Formula	Symmetry	System	Method	Remark	Result
CuCd2AlTe4	I-42m	-	HSE06	-	computed smallest valence-to-conduction band separation at the same k-point 1.83 eV
Ti2GeO6	#72	-	HSE06	-	net magnetic moment μ 0.0 μB per atom
calcium lead selenide CaPbSe2	#123	-	r²SCAN+rVV10	-	average volume per atom 28 Å3/atom
chalcopyrite MgSnAs2	-	-	HSE06+D3	-	computed smallest valence-to-conduction band separation at the same k-point 1.47 eV; computed electronic band gap Eg with SOC included 1.39 eV; mass density 4.60 g/cm^3; decomposition energy ΔEd (compound minus competing phases) 19 meV atom⁻¹
rubidium nickel oxide Rb2NiO2	#139	-	r²SCAN+U	-	G 13 GPa; tensile modulus 34 GPa
strontium calcium hafnium oxide SrCa3Hf4O12	#6	-	r²SCAN	-	net magnetic moment μ 0.0 μB per atom
TiNiSi-type DyPdAl	-	interstitial hydrogen atom	r²SCAN	4f moments left out	H–host binding energy for a single guest atom 0.17 eV; partial atomic volume of a single added H atom 2.8 Å³; net spin moment change of the simulation cell after inserting one hydrogen atom 0.00 Bohr magnetons
CdGeBi2	#122	-	r²SCAN+rVV10	-	computed energy band gap 0.0 eV
Zn5SeS4	R3m	-	r²SCAN+rVV10	-	mass density 4.45 g/cm^3; decomposition energy ΔEd (compound minus competing phases) 8 meV atom⁻¹; atomisation energy per atom 3.28 eV atom⁻¹
strontium gallium nitride Sr3GaN3	#176	-	r²SCAN+rVV10	-	net magnetic moment μ 0.0 μB per atom
magnesium mercury selenide MgHg2Se3	#44	-	r²SCAN	-	formation energy -0.6 eV atom⁻¹
pyrochlore Lu2Ru2O7	-	-	r²SCAN+U	the magnetic order is undecided	largest local moment 1.28 Bohr magnetons; Js 0.00 T
intermetallic Hf2Zn	#139	-	r²SCAN+rVV10	-	average volume per atom 19 Å3/atom
lithium titanium nitride LiTi4N5	#87	-	r²SCAN, quasi-harmonic to first order	-	mean linear thermal expansion coefficient at room temperature from r2SCAN 9.1 ×10⁻⁶ K⁻¹; average linear thermal expansion coefficient from 300 to 1000 K calculated with r2SCAN 11.0 ×10⁻⁶ K⁻¹; r2SCAN-calculated mean Grüneisen constant at room temperature 2.11; r2SCAN thermal pressure coefficient at room temperature 6.87 MPa/K
AuGeTe	#31	-	r²SCAN	-	G 12 GPa; tensile modulus 31 GPa
intermetallic CrAl3	#139	(112) slab, treated as non-magnetic	r²SCAN	-	E_surf 0.9 J/m²